Compound & Space group & Case & Method & Remark & Result \\
\hline
Ni + Ru system (two neutral atoms in free space) & - & vs. E$_{cm}$, classical scattering on the repulsive part of V(r), lowest state found & scalar-relativistic LDA & not checked against measurements & diffusion cross-section Q⁽¹⁾ at E = 100 eV 3.69 Å²; diffusion cross-section Q⁽¹⁾ at E = 300 eV 2.40 Å²; diffusion cross-section Q⁽¹⁾ at E = 1000 eV 1.37 Å²; diffusion cross-section Q⁽¹⁾ at E = 3000 eV 0.750 Å² \\
gas-phase reaction Ir(acac)3 → Ir(acac)2(CH3) + CH3C(O)CHCO & - & acac: acetylacetonate & r2SCAN+rVV10//PBE0-D3(BJ) & not checked against measurements & enthalpy change for the reaction at 298 K 227.4 kJ mol⁻¹ \\
NiSi & Pnma & (001) surface, MnP-type structure, axes b < a < c, 16.7 Å slab, relaxed in the 1×1 cell, cut between atomic planes 0.93 Å apart, with Si outermost on both sides, for the Si atom 1.60 Å below the outermost atom & DFT-r2SCAN & - & outward displacement from the ideal bulk position 0.06 Å; displacement parallel to the surface from the ideal bulk site 0.02 Å; Bader charge 0.55 e; d$_{min}$(Si-Ni) 2.266 Å \\
diamond cubic silicon & Fd$\bar{3}$m & Mn$_{\mathrm{i}}$, energetically preferred configuration in each charge state & DFT-r2SCAN & - & P$_{min}$ (q = +1, E$_{F}$ at VBM), lowest principal value of the elastic dipole tensor P$_{ij}$ (P > 0 for expansion) 3.0 eV; intermediate principal value of the elastic dipole tensor (positive = expansive) for charge state +1, Fermi level at the VBM 3.6 eV; largest principal elastic dipole component, q = +1, Fermi level referenced to and set at the VBM (positive sign for lattice dilation) 3.6 eV \\
bilayer of MoSSe (S-Mo-Se from the bottom) on MoSSe (Se-Mo-S from the bottom) in AbA BaB stacking & - & stacking notation starts at the bottom, capitals mark anions & rev-vdW-DF2 & not checked against measurements & rigid-layer shear (C) mode frequency 18.6 1/cm; rigid-layer LBM frequency 34.9 1/cm \\
amorphous InGaZnO4 & - & O atom (of a hydroxyl; neighbours Zn at 2.00 Å (which has 4 O), In at 2.17 Å (5 O); H at 0.970 Å; 0.97 Å from the defect) at interstitial H (charge +1; as a hydroxyl; nearest metals Zn at 2.4 Å, Ga at 2.5 Å, In at 2.8 Å, In at 2.9 Å and Zn at 2.9 Å) & DFT-r2SCAN & such values missed their lab check; a learned potential made the glass; includes a lasting rearrangement of the glass & nuclear quadrupole coupling constant C_Q of ¹⁷O -5.69 MHz; quadrupolar asymmetry 0.39 \\
Ru(C$_{2}$H$_{5}$)Cl(CO)$_{3}$* → Ru(C$_{2}$H$_{4}$)Cl(CO)$_{3}$* + H* on the Al-terminated RuAl(100) surface & - & - & harmonic transition-state theory on r2SCAN+rVV10//rev-vdW-DF2 & the same calculation in rev-vdW-DF2 missed its lab check on barriers & log10(k$_{1}$/s⁻¹), forward step, T = 200 °C -2.5; log10(k$_{1}$/s⁻¹), forward step, T = 300 °C 0.1; log10(k$_{1}$/s⁻¹), forward step, T = 400 °C 1.9; log10 of the backward rate constant in site⁻¹ s⁻¹ at 300 °C and unit coverages 5.0 \\
amorphous InGaO_x (In/Ga = 1/2) & - & O atom (bonded to 2 In and 2 Ga; 3.50 Å from the defect) at interstitial H (charge -1; as H on metal; nearest metals Ga at 1.5 Å, In at 3.0 Å, In at 3.0 Å, Ga at 3.1 Å and Ga at 3.2 Å) & DFT-r2SCAN & such values missed their lab check; a learned potential made the glass; usually not the lowest form at this charge & nuclear quadrupole coupling constant C_Q of ¹⁷O -2.97 MHz; quadrupolar asymmetry 0.61 \\
clean TiN(100) slab & - & surface Ti atom (bonded to 5 N, and to Cl of the adsorbate; level with the adsorbate-free surface's top heavy atom) beside the adsorbed product of the step SiMe3Cl → SiMe3* + Cl*, at a coverage of 0.86/nm² & r2SCAN ΔSCF on r2SCAN+rVV10 geometries & its lab check passed, but had no case like this; the product may have lower forms & Ti 2p3/2 binding energy shift relative to the substrate peak 0.43 eV; initial-state component of the Ti 2p3/2 binding energy shift with respect to the substrate line 0.53 eV; final-state component of the Ti 2p3/2 CLS (referenced to the substrate line) -0.10 eV \\
a-Si$_{3}$N$_{4}$ slab terminated by NH$_{2}$ (4.3 nm⁻²) and NH (4.3 nm⁻²) & - & reaction N-H* + Ta(NtBu)(NMe2)3 → N-Ta(NHtBu)(NMe2)3* (Ta(NtBu)(NMe2)3 = (tert-butylimido)tris(dimethylamido)tantalum), cell footprint 1.16 nm², gas pressure set to 10 Pa & transition-state theory on HSE06-D3(BJ)//r2SCAN+rVV10 & r2SCAN+rVV10 missed its lab check on sticking probabilities; crowded by its periodic images; its edge-sharing tetrahedra may be unusually reactive; one patch of a glass that a learned potential made; the product can fall back, so it assumes a further step that takes 1 s; the slab has a lower form; with estimated vibrations & log10(net TOF / s⁻¹) at 150 °C, without competing reactions 0.7; log10(net TOF / s⁻¹) at 250 °C, without competing reactions -2.7; log10(net TOF / s⁻¹) at 350 °C, without competing reactions -5.1; log10(net TOF / s⁻¹) at 450 °C, without competing reactions -6.8 \\
wurtzite BeO & P63mc & vacancy of Be next to interstitial H, in its lowest form at each charge & DD-r2SCAN & not checked against measurements & Ω$_{rel}$ for q = +1 with E$_{F}$ at the valence-band maximum 3.7 Å^3; ΔV$_{rel}$ (q = +1, E$_{F}$ = E$_{C}$) 11.8 Å^3; rate of change of the formation energy with equibiaxial tensile strain in (001), charge +1, Fermi level at the top of the valence band -24 meV/%; strain sensitivity of the defect formation energy under [100] uniaxial tensile stress, signed minimum over orientations (q = +1, Fermi level at VBM) -19 meV/%; max ∂E$_{form}$/∂ε for [100] uniaxial stress, tension positive, maximum taken over orientations, charge state q = +1, ε$_{F}$ = VBM -3 meV/% \\
α-cristobalite SiO2(101) with 4.9 single silanols per nm² & - & C atom (in C12H33N4Ti; bonded to 2 H, N and C; C-N 1.46 Å, C-C 1.53 Å; one of 3 alike) of reacted Ti(NEtMe)4 (turned into C12H33N4Ti (with H from the slab, on O)), coverage 0.61 per nm² & r2SCAN ΔSCF on r2SCAN+rVV10 geometries & its lab check passed, but had no case like this; other products may be lower & C 1s XPS binding energy referred to the vacuum level of the surface before adsorption and calibrated to a single measured peak 290.79 eV \\
PbAu$_{2}$P$_{2}$ & Cmcm & r2SCAN-relaxed structure, a < c < b & r2SCAN + SOC + Boltzmann transport with a constant relaxation time & the same calculation in r2SCAN missed its lab check on Hall coefficients for a constant mean free path & ordinary Hall coefficient for B ∥ a and ω$_{cτ}$ ≪ 1 at 295 K (R$_{H}$ < 0 for electrons) 3.96 ×10⁻¹⁰ m³/C; weak-field ordinary Hall coefficient at 295 K with the magnetic field along the b axis -3.49 ×10⁻¹⁰ m³/C; initial slope dρ_H/dB of the ordinary Hall resistivity at 295 K for B ∥ c (negative if electron-like) -0.301 ×10⁻¹⁰ m³/C; ordinary ⟨R$_{H}$⟩ (295 K, B → 0, orientation average) 0.058 ×10⁻¹⁰ m³/C \\
pristine Ta(110) & - & ordered monolayer of the phosphonic acid C12H27O3P (R-PO(OH)2 → RPO3H* + ½ H2, R = dodecyl), molecular coverage 4.35 nm⁻², 1 per periodic cell & BEEF-vdW on rev-vdW-DF2 geometries & this kind of calculation missed its lab check; such changes were mostly too negative & work function shift relative to the uncoated surface -2.39 eV \\
the reaction Ru(EtCp)* + O* → Ru(cyclo[C(CHCH3)CHCHCHCH])* + OH* on Ru(0001) & - & - & harmonic transition-state theory on optB88-vdW//rev-vdW-DF2 & the same calculation in rev-vdW-DF2 missed its lab check on barriers; the barrier may be too low, as DFT didn't follow the whole path & log10 of the site-normalized forward rate constant in s⁻¹ at unit coverages, 200 °C -2.0; log10 of the site-normalized forward rate constant in s⁻¹ at unit coverages, 300 °C 0.6; log10 of the site-normalized forward rate constant in s⁻¹ at unit coverages, 400 °C 2.4; log10 of the backward rate constant in site⁻¹ s⁻¹ at 300 °C and unit coverages 7.5 \\
gaseous Zn(OtBu)2⁻ & - & doublet, anion of: bis(tert-butoxo)zinc & ωB97X-D3(BJ) & - & Hirshfeld charge on Zn 0.15 e; least positive Hirshfeld charge on one tert-butoxo ligand -0.59 e; most positive Hirshfeld charge on one tert-butoxo ligand -0.56 e; Hirshfeld spin on Zn 0.77; lowest Hirshfeld spin population on one tert-butoxo ligand 0.07; highest Hirshfeld spin population on one tert-butoxo ligand 0.16 \\
IrYGe$_{2}$ & Immm & r²SCAN geometry, a < b < c setting & DFT-PBEsol & - & average carrier speed at the Fermi level 5.20 ×10⁵ m/s \\
In-Ga-Zn oxide (amorphous, 2:1:2 metal atomic ratio) & - & In atom (bonded to 5 O at 2.05 to 2.26 Å), quenched structure 1, no defects & r2SCAN with semicore states & such values missed their lab check, which had only other elements; a learned potential made the glass & ¹¹⁵In NMR quadrupolar coupling parameter C_Q -268 MHz \\
dissociation of adsorbed C$_{2}$H$_{6}$ into adsorbed C$_{2}$H$_{5}$ and H on Pt(111) & - & - & RPBE//rev-vdW-DF2 & not checked against measurements & reaction energy relative to isolated adsorbed species, without coadsorbate interactions 0.13 eV \\
ZrO$_{2}$, tetragonal, S.G. P42/nmc, cation sites 6.25% In and 6.25% Ta & - & zero external stress, random alloy modelled by one Zr$_{28}$In$_{2}$Ta$_{2}$O$_{64}$ SQS & r2SCAN+rVV10 & - & mean atomic charge of In from Bader analysis 2.03 e; mean atomic charge of Zr from Bader analysis 2.70 e; mean atomic charge of Ta from Bader analysis 3.03 e; mean atomic charge of O from Bader analysis -1.34 e \\
amorphous In-Ga-Zn oxide (In:Ga:Zn = 10:1:1) & - & O atom (neighbours Ga at 1.88 Å (which has 4 O), In at 2.06 Å (4 O), In at 2.07 Å (5 O)), defect-free, quenched sample 4, 1 eV broadening, energy scale calibrated to ZnO's measured peak & LAK with a full core hole on r2SCAN geometries & not checked against measurements; a learned potential made the glass & O K-edge XAS peak cross-section (1st of 4 peaks) 1.03 Mb; O K-edge absorption cross section at the 2nd of 4 peaks 0.91 Mb; O K-edge absorption cross section at the 3rd of 4 peaks 0.50 Mb; σ$_{abs}$ at the 4th of 4 O K-edge maxima 0.35 Mb \\
polar orthorhombic (Pca21) ZrO2 & - & (111) film at +1% biaxial strain & DFT-PBEsol & not checked against measurements & mean static relative permittivity at constant strain 27.5; out-of-plane static dielectric constant at fixed strain 26.9; mean optical dielectric constant 5.52; static dielectric tensor component ε$_{11}$ at fixed strain, with 1 along the long axis a 23.3; clamped static relative permittivity along b 30.4; low-frequency dielectric constant along [001], the polar axis, at constant strain 28.9 \\
dissociation of an isolated GaF$_{3}$ molecule into GaF$_{2}$ and F⁻ upon capture of a free electron & - & - & CCSD(T)//ωB97X-D3(BJ) & not checked against measurements & reaction threshold energy from thermochemistry at 0 K 1.91 eV \\
fragmentation of gas-phase Pt(CO)$_{2}$(OH$_{2}$)⁺ to CO⁺ and neutral Pt(CO)(OH$_{2}$) & - & - & ωB97M-V//ωB97X-D3(BJ) & not checked against measurements; a structure keeps a stray imaginary mode & ΔE$_{diss}$(0 K) 7.32 eV \\
the gas-phase dissociation IrO → Ir + O & - & - & ωB97M-V//ωB97X-D3(BJ) & not checked against measurements; includes a large, rough spin-orbit shift; a ground state's spin is unsure & energy required to break the bond at T = 0 K 4.54 eV \\
MoC & P-6m2 & H migration by the interstitial mechanism, no tunneling, in the fastest direction, along [001], under 1 bar of H2, as if the solution stayed dilute and no compound formed & r2SCAN+rVV10 + harmonic transition-state theory on rescaled r2SCAN geometries and vibrations & not checked against measurements; the barrier along one axis is at rougher settings; one hop wasn't confirmed by a DFT saddle, so a barrier may be higher & log₁₀ of the permeability Φ (atoms m⁻¹ s⁻¹) at 100 °C 5.4; log₁₀ of the permeability Φ (atoms m⁻¹ s⁻¹) at 400 °C 11.7; log₁₀ of the permeability Φ (atoms m⁻¹ s⁻¹) at 800 °C 14.6 \\
dissociation of SiHN(C(CH$_{3}$)(NCH$_{3}$))(CH$_{3}$)* into Me-amd* and SiH* on Rh(111) & - & Me-amd: N,N'-dimethylacetamidinate & r2SCAN+rVV10//rev-vdW-DF2 & the same calculation in rev-vdW-DF2 missed its lab check; the slab's lower magnetic state isn't used & forward barrier E$_{a}$,fwd, referenced to the adsorbed reactant 0.27 eV \\
bare W(110) surface & - & one impact of a neutral 35 eV Ar atom, perpendicular incidence, nominal impact point 0.1 Å from the topmost W, incidence axis 0.10 Å from W in the top layer and 1.48 Å from W 2.1 Å below that layer, T$_{s}$ = 0 K & PBEsol molecular dynamics & not checked against measurements; one trajectory, not a mean & d$_{max}$(Ar) below the top atom of the target (negative above it) -1.35 Å; greatest recoil energy of any of the slab's atoms 16.81 eV \\
zinc-blende GaAs & F-43m & Sb on Ga's site & DFT-HSE06 & - & FWHM at 300 K of the luminescence from hole capture by a centre of charge +1 0.29 eV \\
zinc-blende indium antimonide & - & Te$_{\mathrm{Sb}}$ & DFT-HSE06 & this method missed its lab check & max. stable charge state q 1 e; lowest value of q among the stable charge states 0.00 e \\
sulfur ad-atom on a single freestanding sheet of 2H-phase WS$_{2}$ & - & - & rev-vdW-DF2 & - & lowest-energy charge state for a mid-gap Fermi level 0.00 e \\
monoclinic (P21/c) ZrO2 with Gd on 6.25% of the cation sites and compensating vacancies on 1.56% of the O sites & - & clamped to the polar phase's (001) plane at -2% biaxial strain, in its own lowest orientation, one quasi-random Zr30Gd2O63 cell & r2SCAN+rVV10 & not checked against measurements & shortest edge length of the pseudo-cubic unit cell 4.986 Å; intermediate pseudocubic lattice constant 5.171 Å; longest pseudocubic lattice constant 5.413 Å \\